## tetragonal MnFe₂Au intermetallic (space group #99), transition: Néel
PBE force theorem, mean field results
mean-field Néel temperature from the magnetic force theorem: 1407 K

## Na3Ni3MnO8 (space group C2/m)
r2SCAN+U results
calculated E_g^dir: 0.81 eV

## cubic HfTaCo₂ intermetallic (space group #225), non-spin-polarized
r2SCAN meta-GGA results
E_f: -0.05 eV/atom

## Cu3NbS4 (space group Fmm2)
HSE06 hybrid DFT results
calculated E_g^dir: 2.69 eV

## LiFeW3Cl12 (space group P312), element: W
PBEsol+U+V (U and V by linear response) results
largest atomic magnetic moment from PBEsol+U+V: 3.59 Bohr magnetons

## rhombohedral scandium indium oxide ScInO₃ (space group #148)
r2SCAN meta-GGA results
ρ: 5.65 g cm⁻³
energy relative to the most stable decomposition products: 37 meV per atom
atomisation energy per atom: 5.81 eV/atom

## monoclinic EuCl₂·2H₂O (space group #15)
r2SCAN+D3 results
calculated E_g^dir: 1.39 eV

## orthorhombic IrO₂F₂ (space group #43)
r2SCAN meta-GGA results
degree of spin polarisation of a current flowing in the best direction: 45 %
max. AM spin splitting: 0.31 eV
mean altermagnetic band splitting: 0.077 eV
energy of the lowest non-altermagnetic order relative to the lowest altermagnetic order: 2.4 meV per magnetic atom

## Na2Fe3Cl8 (space group R-3m)
r2SCAN meta-GGA results
calculated band gap E_g: 0.89 eV

## tetragonal strontium manganese tin oxide Sr₂MnSnO₆ (space group #87)
r2SCAN meta-GGA results
ρ: 6.12 g cm⁻³
atomisation energy per atom: 5.23 eV/atom

## tetragonal thallium gadolinium silver telluride TlGdAgTe₄ (space group #129)
r2SCAN+rVV10 results
mean atomic volume: 29.5 Å³ per atom

## triclinic potassium vanadium oxide KV₃O₅ (space group #2)
r2SCAN+U results
calculated band gap E_g: 0.99 eV

## orthorhombic yttrium cobalt germanide YCoGe (space group #62)
r2SCAN meta-GGA results
largest local moment: 1.35 Bohr magnetons
J_s: 0.00 T
magnitude of the spin polarization at the Fermi level: 0.0 %
magnetic energy difference ΔE = E_other − E_FM (lowest-energy other order): -66 meV per magnetic atom

## trigonal cesium lutetium oxide CsLuO₂ (space group #164)
r2SCAN+rVV10 results
mean atomic volume: 17.5 Å³ per atom

## tetragonal barium copper thorium oxide Ba₂Cu₂ThO₆ (space group #139)
r2SCAN meta-GGA results
largest local moment: 0.54 Bohr magnetons
J_s: 0.00 T
magnitude of the spin polarization at the Fermi level: 0.0 %
magnetic energy difference ΔE = E_other − E_FM (lowest-energy other order): -74 meV per magnetic atom

## monoclinic potassium scandium indium selenide KSc₂InSe₄ (space group #10)
r2SCAN+rVV10 results
E_f: -1.63 eV/atom

## Li2MnN2 (space group Ibam), metal: Li
r2SCAN meta-GGA results
onset voltage of reduction relative to lithium: 0.82 V
specific capacity for the first step of reduction by lithium: 92 mAh/g
oxidative stability limit versus lithium: 1.01 V
theoretical Li capacity of the first oxidation plateau: 554 mAh/g

## hexagonal vanadium carbide VC (space group #194)
r2SCAN meta-GGA results
ρ: 5.79 g cm⁻³
energy relative to the most stable decomposition products: 74 meV per atom
atomisation energy per atom: 6.68 eV/atom
electronic density of states at the Fermi level N(E_F): 0.29 per eV per atom
lab value: VC (Fm-3m): density 5.77 g/cm³ (specific gravity); VC (NaCl type, Fm-3m): cohesive energy 7.315 eV per atom

## triclinic BaV₂(P₂O₇)₂ (space group #2)
r2SCAN+U results
calculated E_g^dir: 1.60 eV

## cubic CsSrCrUO₆ (space group #216)
r2SCAN meta-GGA results
mean atomic volume: 14.1 Å³ per atom

## tetragonal Sr₂CoO₃Cl (space group #107)
r2SCAN+U results
total magnetic moment per atom: 0.00 μB/atom

## La2Be2O5 (space group C2/c)
HSE06 hybrid DFT results
calculated band gap E_g: 5.75 eV

## KNa5Bi2 (space group P4/mmm), element: Na
r2SCAN+rVV10 results
calculated bandgap of the Na-filled structure: 0.00 eV

## orthorhombic magnesium chromium nitride Mg₃CrN₄ (space group #31)
r2SCAN meta-GGA results
ρ: 3.14 g cm⁻³
energy relative to the most stable decomposition products: -48 meV per atom
atomisation energy per atom: 4.35 eV/atom